{"formula": "SrSb₂Te₄", "sg": "Cmcm", "xc": "DFT (r2SCAN)", "computed least direct gap [eV]": 0.38}
{"formula": "Ta₂CoZn intermetallic", "sg": "P4/nmm", "case": "no spin", "xc": "DFT (r2SCAN)", "volume [Å³/atom]": 14.9}
{"formula": "Ti2Mn3CoGa2", "sg": "Pn-3m", "xc": "DFT (r2SCAN)", "largest atomic moment [μB]": 3.04, "magnetisation [T]": 0.72, "size of the spin polarisation at Fermi level [%]": 18, "lead of parallel spins over the best other order [meV per magnetic atom]": -16}
{"formula": "rubidium copper palladium sulfide (Rb₆Cu₄Pd₅S₁₂)", "sg": "C2/m", "xc": "r2SCAN+rVV10", "shear modulus [GPa]": 11, "Young's modulus [GPa]": 30}
{"formula": "Cu₂SeO₆", "sg": "P1̄", "xc": "r2SCAN+U", "magnetic moment [μB/atom]": 0.00}
{"formula": "Fe₂Ru₃RhSn₂ intermetallic", "sg": "Amm2", "xc": "DFT (r2SCAN)", "magnetic moment [μB/atom]": 1.28}
{"formula": "CrNbO5", "sg": "P21", "xc": "r2SCAN+U+rVV10", "computed band gap [eV]": 1.34}
{"formula": "titanium chromium oxide (Ti₁₇CrO₃)", "sg": "R3m", "case": "double counting: fixed, bands: r2scan, kelvin: 600", "xc": "r2SCAN+DMFT at 600 K with a fixed double counting, paramagnetic", "paramagnet's gap by DMFT [eV]": 0.0, "largest instantaneous local moment along one axis by DMFT [μB]": 2.79}
{"formula": "lithium rhodium oxide (Li₂RhO₃)", "sg": "C2/m", "xc": "DFT (r2SCAN)", "remark": "the magnetic order is undecided", "largest atomic moment [μB]": 0.55, "magnetisation [T]": 0.22, "size of the spin polarisation at Fermi level [%]": 100, "lead of parallel spins over the best other order [meV per magnetic atom]": 2}
{"formula": "Ba₅GeN₂", "sg": "P2₁/m", "xc": "r2SCAN+rVV10", "density [g/cm³]": 4.76, "energy above competing phases [meV/atom]": 46, "cohesive energy [eV/atom]": 3.73, "states at Fermi level [per eV per atom]": 0.23}
{"formula": "PtY₂P₂S", "sg": "P4/nmm", "xc": "r2SCAN+rVV10", "volume [Å³/atom]": 19.9}
{"formula": "Cs₂AuBi intermetallic", "sg": "P4₂/m", "case": "(100)-oriented surface", "xc": "DFT (r2SCAN)", "remark": "perhaps lowered by a distortion", "surface energy [J/m2]": 0.25}
{"formula": "CuRhS₂O₈", "sg": "C2/m", "xc": "DFT (r2SCAN)", "bulk modulus [GPa]": 64}
{"formula": "NiBSb₂", "sg": "P4̄m2", "xc": "r2SCAN+rVV10", "remark": "the magnetic order is undecided", "largest atomic moment [μB]": 0.43, "magnetisation [T]": 0.01, "size of the spin polarisation at Fermi level [%]": 0.00, "lead of parallel spins over the best other order [meV per magnetic atom]": 0.0}
{"formula": "LiTiC₂N₄", "sg": "R3̄m", "xc": "DFT (r2SCAN)", "density [g/cm³]": 2.64, "energy above competing phases [meV/atom]": 134, "cohesive energy [eV/atom]": 5.68}
{"formula": "Y2VO5", "sg": "C2/c", "xc": "r2SCAN+U", "shear modulus [GPa]": 50, "Young's modulus [GPa]": 127}